First-principles data

Q: What does r²SCAN give for orthorhombic CrZn5 [Cmmm, No. 65]?
A: The magnetic moment is 0.00 μB per atom.

Task: estimate the r²SCAN result for trigonal BaMg5Bi4 [P-3m1, No. 164].
Answer: magnetic moment 0.00 μB per atom

Q: What does r²SCAN+rVV10 give for CaTiSiO5 [C2/c]?
A: The magnetic moment is 0.00 μB per atom.

Task: estimate the r²SCAN+rVV10 result for orthorhombic Hg4Se3S [Pmn21, No. 31].
Answer: magnetic moment 0.00 μB per atom